First-principles data

B-N bond hydrolysis of B(NH$_2$)(OH)-NHB(NH$_2$)$_2$ (BN cluster model) in water, +3 explicit H2O, pure H2O, associative by PBE0-D3(BJ)/SMD//B3LYP-D4 (remark: this method missed its lab check) => Gibbs free energy of the reactant complex relative to the separated reactants at 25 °C 11.1 kJ/mol, free energy of intermediate 1 (adduct) at 25 °C with respect to the separated reactants 71.1 kJ/mol, relative Gibbs energy of TS2 (3 H transfers, 25 °C, separated reactants = 0) 72.2 kJ/mol, Gibbs free energy change from the separated reactants to the second intermediate, an adduct, at 25 °C 5.4 kJ/mol, relative free energy ΔG of the adduct INT3 at 25 °C with the separated reactants as reference 24.6 kJ/mol, Gibbs free energy of the fourth transition state (H transfer) relative to the separated reactants at 25 °C 22.9 kJ/mol
shorted thin-film capacitor of wurtzite-structured ZnO(0001) with Zr-terminated ZrN(111) as top and bottom electrodes, 8 cation planes thick, rock-salt ZrN strained to fit the film, single domain, planes counted from the interface that the polarization points away from by r2SCAN+rVV10 (remark: not checked against measurements; an interface reacted) => mean Bader charge per cation in cation plane 7 0.92 e, mean Bader charge per cation in cation plane 8 0.30 e
bare NiAl(110), ordered monolayer of the phosphonic acid C12H27O3P (R-PO(OH)2 → RPO3* + H2, R = dodecyl), 4.33 molecules per nm², 1 per cell by BEEF-vdW on rev-vdW-DF2 geometries (remark: not checked against measurements) => energy change per molecule on reaction of the gas with the uncoated surface (negative if energy is released) -2.58 eV, bare-surface work function Φ$_0$ 4.93 eV
O_i near the a-Al$_2$O$_3$/a-InGa$_3$Zn$_2$O$_8$ interface, 4.4 Å deep in a-InGa$_3$Zn$_2$O$_8$ from interface 1, 1 In + 2 O bonded in charge state +2, 1 Ga + 1 In + 1 Zn bonded in charge state -2 by DFT-HSE06 (remark: one site in one model; a metastable level; the glass itself may hold the carrier; the defect moves or rebonds away from this site; its depth differs with its charge; this method missed its lab check) => defect level (0/-1) above E$_V$ of a-InGa$_3$Zn$_2$O$_8$ 2.06 eV, E$_{CBM}$(a-InGa$_3$Zn$_2$O$_8$) − ε(0/-1) 0.80 eV, defect level (0/-1) above E$_V$ of a-Al$_2$O$_3$ 1.83 eV, E$_{CBM}$(a-Al$_2$O$_3$) − ε(0/-1) 3.61 eV